First-principles data

Within r²SCAN+SOC, mobile electrons in orthorhombic KNaGeO3 (space group Pna21, No. 33) is found to have a Seebeck coefficient at 900 K (doping 1e+18 per cm³) of -533 μV/K, a Seebeck coefficient at 900 K (doping 1e+19 per cm³) of -336 μV/K and a Seebeck coefficient at 900 K (doping 1e+20 per cm³) of -155 μV/K.
P-type carriers in rhombohedral Ag3AsO4 (silver arsenate) (space group R3c, No. 161) was studied in HSE06+SOC, where its Seebeck coefficient at 900 K (doping 1e+18 per cm³) equals 786 μV/K, its Seebeck coefficient at 900 K (doping 1e+19 per cm³) equals 607 μV/K, its Seebeck coefficient at 900 K (doping 1e+20 per cm³) equals 409 μV/K and its Seebeck coefficient at 900 K (doping 1e+21 per cm³) equals 212 μV/K.
Within r²SCAN+SOC, mobile electrons in tetragonal Cu2ZnTiS4 (space group I-42m, No. 121) (remark: The undoped crystal's own electrons and holes change the coefficient by 10 μV/K or more up to 10¹⁸ per cm³ at 600 K and up to 10¹⁹ at 900 K, and the second set's often at heavier doping and lower temperature too. Those values hang on the gap, and on giving electrons and holes the same relaxation time. r2SCAN usually makes a gap too narrow. HSE06 gives these bands a gap of 1.64 eV) is found to have a Seebeck coefficient at 900 K (doping 1e+18 per cm³) of -192 μV/K, a Seebeck coefficient at 900 K (doping 1e+19 per cm³) of -391 μV/K, a Seebeck coefficient at 900 K (doping 1e+20 per cm³) of -311 μV/K and a Seebeck coefficient at 900 K (doping 1e+21 per cm³) of -141 μV/K.
Mobile electrons in orthorhombic SiOF2 (space group Pnna, No. 52) was studied in HSE06+SOC, where its Seebeck coefficient at 900 K (doping 1e+18 per cm³) equals -575 μV/K, its Seebeck coefficient at 900 K (doping 1e+19 per cm³) equals -378 μV/K and its Seebeck coefficient at 900 K (doping 1e+20 per cm³) equals -191 μV/K.
Within r²SCAN+SOC, p-type carriers in cubic Cd3BeTe4 (space group P-43m, No. 215) is found to have a Seebeck coefficient at 900 K (doping 1e+18 per cm³) of 660 μV/K, a Seebeck coefficient at 900 K (doping 1e+19 per cm³) of 462 μV/K, a Seebeck coefficient at 900 K (doping 1e+20 per cm³) of 268 μV/K and a Seebeck coefficient at 900 K (doping 1e+21 per cm³) of 108 μV/K.
P-type carriers in monoclinic K2HfF6 (potassium hexafluorohafnate) (space group C2/c, No. 15) was studied in r²SCAN+SOC (remark: The holes are so heavy that they may hop rather than move in bands, which the calculation assumes), where its Seebeck coefficient at 900 K (doping 1e+18 per cm³) equals 834 μV/K, its Seebeck coefficient at 900 K (doping 1e+19 per cm³) equals 636 μV/K, its Seebeck coefficient at 900 K (doping 1e+20 per cm³) equals 437 μV/K and its Seebeck coefficient at 900 K (doping 1e+21 per cm³) equals 235 μV/K.
P-type carriers in cubic BaLa2O4 (space group Fd-3m, No. 227) was studied in r²SCAN+SOC, where its Seebeck coefficient at 900 K (doping 1e+18 per cm³) equals 838 μV/K, its Seebeck coefficient at 900 K (doping 1e+19 per cm³) equals 640 μV/K, its Seebeck coefficient at 900 K (doping 1e+20 per cm³) equals 442 μV/K and its Seebeck coefficient at 900 K (doping 1e+21 per cm³) equals 245 μV/K.
P-type carriers in monoclinic TlHPO3 (space group P21/c, No. 14) was studied in r²SCAN+SOC, where its Seebeck coefficient at 900 K (doping 1e+18 per cm³) equals 738 μV/K, its Seebeck coefficient at 900 K (doping 1e+19 per cm³) equals 539 μV/K, its Seebeck coefficient at 900 K (doping 1e+20 per cm³) equals 341 μV/K and its Seebeck coefficient at 900 K (doping 1e+21 per cm³) equals 146 μV/K.